{"compound": "m-hafnium dioxide", "system": "Sc_Hf–La_Hf, charge -1, spin 1/2, about C1 symmetry, nucleus: Hf with 7 O at 2.02 to 2.30 Å, 3.82 Å from the atom with the most spin", "method": "DD-PBE0 on HSE06 geometries", "remark": "this charge is never the stable one; the isotropic part lacks core polarization", "A_iso(¹⁷⁷Hf) [MHz]": 0.85, "¹⁷⁷Hf anisotropic hyperfine parameter b (A∥ = a + 2b) [MHz]": 2.13}